DFT results

compound & case & theory & remark & binding energy E_b of the carbon 1s level with respect to the vacuum level of the surface without adsorbates (calibrated to one measured line) [eV] \\
\hline
α-cristobalite SiO2(101) with 4.9 OCH3 per nm² & surface C atom (bonded to 3 H, and to Br of the adsorbate; 0.4 Å above the adsorbate-free surface's top heavy atom) beside reacted HBr (split into CH3Br (with CH3 from the slab, with no bond to the surface) and H (on O)), coverage 0.61 per nm² & r2SCAN ΔSCF on r2SCAN+rVV10 geometries & its lab check passed, but had no case like this; other products may be lower & 290.90 \\